Simulation summary

We ran r2SCAN+rVV10 on YGaTe3 [Cmc21] and found that its modulus of rigidity is 13 GPa and its Young's modulus E is 33 GPa.
When CoZn3 [I4/mmm] is calculated with r²SCAN, the modulus of rigidity is 57 GPa and the Young's modulus E is 149 GPa.